Simulation summary

compound  symmetry  case  method  incompressibility [GPa]
ThSF$_{2}$  Pmmn, no. 59  -  PBEsol  126
CaB2O4  Cccm  -  r2SCAN  118
Cd$_{5}$Hg$_{2}$S$_{7}$  R3m, no. 160  -  PET-OMat-S (machine-learned potential)  52
MnIr$_{2}$Sn$_{4}$  R$\bar{3}$m, no. 166  constrained to the MnIr$_{2}$Al$_{4}$ lattice  r2SCAN  394
Ni$_{3}$Bi  I4/mmm, no. 139  -  PBEsol  161
Mn$_{3}$Co$_{3}$Al$_{5}$Ge  Cmm2, no. 35  -  MACE-MPA-0 (machine-learned potential)  138
NaCl-type neptunium monophosphide  -  -  PBEsol  102
gadolinium dicarbide (GdC$_{2}$)  C2/c, no. 15  -  PBEsol  100
Al2BiSbO8  Immm  -  r2SCAN  213
Cu$_{5}$Hg  Cmmm, no. 65  -  HSE06  115
Sr$_{3}$Ag$_{4}$Si$_{2}$  C2/m, no. 12  -  PET-MAD-S 1.6 (machine-learned potential)  49
Ni5Ir  P4/mmm  -  MACE-MPA-0 (machine-learned potential)  237
Ni$_{2}$In$_{3}$Bi  Fmm2, no. 42  -  r2SCAN  88
Hf$_{4}$Fe$_{3}$Rh  P4/mmm, no. 123  -  r2SCAN  163
Ti$_{2}$Au$_{2}$AlIn  P$\bar{4}$m2, no. 115  -  PET-OMat-S (machine-learned potential)  106
Ag$_{5}$Cd$_{4}$  I4/mmm, no. 139  -  PET-OMAD-S (machine-learned potential)  100